Crystal	System	Functional	Remark	Result
substitutional carbon impurity on a host site 2.3 Å below the stepped (10-15) face of ruthenium	C moves off-site on relaxation	BEEF-vdW on rescaled rev-vdW-DF2 geometries	the same calculation in rev-vdW-DF2 missed its lab check on pure metals	substitution energy E_subst with CH4 gas minus 2 H2 as the C source and solid Ru as the Ru sink 3.05 eV; E_segr from a like site at 3.9 Å depth to this site (negative if exothermic) -1.24 eV
Mo in place of one Cu atom in the top plane of the Cu(111) surface	-	RPBE on rescaled rev-vdW-DF2 geometries	the same calculation in rev-vdW-DF2 missed its lab check on pure metals; magnetic, but relaxed without spin	substitution energy of Mo for Cu relative to bulk Mo and bulk Cu 2.27 eV; E_segr from a like site at 4.1 Å depth to this site (negative if exothermic) 0.47 eV
Sc in place of one Al atom 4.9 Å below the Al/Sc-terminated Al3Sc(111) surface	-	RPBE on rescaled rev-vdW-DF2 geometries	the same calculation in rev-vdW-DF2 missed its lab check on pure metals	substitution energy of Sc for Al relative to bulk Sc and bulk Al 0.75 eV
Hf in place of one Mo atom 1.5 Å below the Si-terminated Mo3Si(110) surface	-	r²SCAN+rVV10 on rescaled rev-vdW-DF2 geometries	the same calculation in rev-vdW-DF2 missed its lab check on pure metals	substitution energy of Hf for Mo relative to bulk Hf and bulk Mo -0.29 eV; E_segr from a like site at 4.1 Å depth to this site (negative if exothermic) -0.12 eV
Rh on Ni's site in amorphous Ni50Zr50	mean over sites	r2SCAN	not checked against measurements; a learned potential made the glass; only 2 sites gave a value	site-substitution energy against elemental bulk Rh and Ni -0.81 eV
In in place of one Ir atom in the top plane of the Ir(111) surface	-	BEEF-vdW on rescaled rev-vdW-DF2 geometries	the same calculation in rev-vdW-DF2 missed its lab check on pure metals	substitutional impurity formation energy (μ_In set by gaseous InH3 minus 3/2 H2, μ_Ir by bulk solid Ir) -3.23 eV; E_segr from a like site at 4.4 Å depth to this site (negative if exothermic) -2.01 eV
P substituting for one Ta atom at a depth of 4.0 Å in Al-terminated Al3Ta(110)	P moves off-site on relaxation	rev-vdW-DF2	this method missed its lab check on pure metals	substitutional impurity formation energy (μ_P set by gaseous PH3 minus 3/2 H2, μ_Ta by bulk solid Ta) 1.60 eV
Ni/Si-terminated NiSi(010) with one Ni atom 5.0 Å below the surface replaced by Ti	axis convention b < a < c	rev-vdW-DF2	this method missed its lab check on pure metals	E_f(Ti_Ni) vs. solid Ti and FM bulk Ni 1.34 eV
Br in place of one Si atom 4.5 Å below the Mo/Si-terminated tetragonal MoSi2(110) surface	-	BEEF-vdW on rescaled rev-vdW-DF2 geometries	the same calculation in rev-vdW-DF2 missed its lab check on pure metals	energy to replace one silicon atom with bromine, referred to gaseous HBr less half a molecule of H2 and to solid silicon 4.40 eV
substitutional Sn on one Al site 4.0 Å below the Al-terminated Al3Ti(110) surface	-	r²SCAN+rVV10 on rescaled rev-vdW-DF2 geometries	the same calculation in rev-vdW-DF2 missed its lab check on pure metals	energy to substitute tin for aluminum, with solid α-tin and solid aluminum as reservoirs 0.59 eV
single B-for-Si substitution 4.6 Å deep in the Si/Ti-terminated C54-TiSi2(131) slab	axis convention a < b < c	r²SCAN+rVV10 on rescaled rev-vdW-DF2 geometries	the same calculation in rev-vdW-DF2 missed its lab check on pure metals	substitutional impurity formation energy (μ_B set by gaseous BH3 minus 3/2 H2, μ_Si by bulk solid Si) 0.72 eV
single W_Al defect in the first atomic layer of RhAl(110) (Al/Rh termination)	-	BEEF-vdW on rescaled rev-vdW-DF2 geometries	the same calculation in rev-vdW-DF2 missed its lab check on pure metals	substitution energy of W for Al relative to bulk W and bulk Al 3.11 eV; E_segr from a like site at 4.3 Å depth to this site (negative if exothermic) -0.28 eV
As substituting for one Al atom at a depth of 2.7 Å in Al-terminated γ-TiAl(110)	indexed on the four-atom unit cell	r²SCAN+rVV10 on rescaled rev-vdW-DF2 geometries	the same calculation in rev-vdW-DF2 missed its lab check on pure metals; the slab may have a lower magnetic state	substitutional impurity formation energy (μ_As set by gaseous AsH3 minus 3/2 H2, μ_Al by bulk solid Al) -0.87 eV; E_segr from a like site at 5.5 Å depth to this site (negative if exothermic) 0.11 eV
Ru substituting for Ta in amorphous TaC	averaged over sites	PBEsol on r²SCAN geometries	not checked against measurements; a learned potential made the glass	site-substitution energy against elemental bulk Ru and Ta 1.76 eV
substitutional C on one Al site 2.8 Å below the Al-terminated RuAl(100) surface	C moves off-site on relaxation	BEEF-vdW on rescaled rev-vdW-DF2 geometries	the same calculation in rev-vdW-DF2 missed its lab check on pure metals	substitution energy E_subst with CH4 gas minus 2 H2 as the C source and solid Al as the Al sink 4.78 eV; E_segr from a like site at 5.8 Å depth to this site (negative if exothermic) -0.23 eV
Ir substituting for W in amorphous W2C	averaged over sites	RPBE on r²SCAN geometries	not checked against measurements; a learned potential made the glass	site-substitution energy against elemental bulk Ir and W 0.25 eV
Br substituting for one Co atom 4.0 Å beneath the (0001) surface of ferromagnetic Co	-	r²SCAN+rVV10 on rescaled rev-vdW-DF2 geometries	the same calculation in rev-vdW-DF2 missed its lab check on pure metals	substitution energy with Br referenced to HBr(g) − ½ H2(g) and Co to ferromagnetic bulk Co 3.42 eV
P in place of one Al atom in the top plane of the Al(111) surface	-	RPBE on rescaled rev-vdW-DF2 geometries	the same calculation in rev-vdW-DF2 missed its lab check on pure metals	substitutional impurity formation energy (μ_P set by gaseous PH3 minus 3/2 H2, μ_Al by bulk solid Al) 0.23 eV; E_segr from a like site at 4.7 Å depth to this site (negative if exothermic) -0.40 eV
Al substituting for one Ni atom at a depth of 0.7 Å in Si-terminated NiSi2(111)	-	r²SCAN+rVV10 on rescaled rev-vdW-DF2 geometries	the same calculation in rev-vdW-DF2 missed its lab check on pure metals	E_f(Al_Ni) vs. solid Al and FM bulk Ni 2.14 eV
P in place of one Si atom 1.9 Å below the Co/Si-terminated CoSi2(110) surface	-	r²SCAN+rVV10 on rescaled rev-vdW-DF2 geometries	the same calculation in rev-vdW-DF2 missed its lab check on pure metals	substitutional impurity formation energy (μ_P set by gaseous PH3 minus 3/2 H2, μ_Si by bulk solid Si) -0.04 eV; E_segr from a like site at 3.8 Å depth to this site (negative if exothermic) 0.08 eV
Ir substituting for W in amorphous Ni55W45	averaged over sites	RPBE on r²SCAN geometries	not checked against measurements; a learned potential made the glass; only 1 site gave a value	site-substitution energy against elemental bulk Ir and W -0.28 eV
substitutional F impurity at a lattice site 3.9 Å beneath the (100) surface of Pd	-	BEEF-vdW on rescaled rev-vdW-DF2 geometries	the same calculation in rev-vdW-DF2 missed its lab check on pure metals	energy to replace one palladium atom with fluorine, referred to gaseous HF less half a molecule of H2 and to solid palladium 2.46 eV
substitutional P impurity at a lattice site 4.0 Å beneath the (110) surface of Rh	-	r²SCAN+rVV10 on rescaled rev-vdW-DF2 geometries	the same calculation in rev-vdW-DF2 missed its lab check on pure metals	substitutional impurity formation energy (μ_P set by gaseous PH3 minus 3/2 H2, μ_Rh by bulk solid Rh) -0.51 eV; E_segr from a like site at 5.2 Å depth to this site (negative if exothermic) -0.02 eV
Si-terminated tetragonal WSi2(112) with one W atom 3.1 Å below the surface replaced by As	As moves off-site on relaxation	BEEF-vdW on rescaled rev-vdW-DF2 geometries	the same calculation in rev-vdW-DF2 missed its lab check on pure metals; metastable, as a structure with a displaced host atom lies lower	substitutional impurity formation energy (μ_As set by gaseous AsH3 minus 3/2 H2, μ_W by bulk solid W) 3.00 eV; E_segr from a like site at 5.1 Å depth to this site (negative if exothermic) -0.70 eV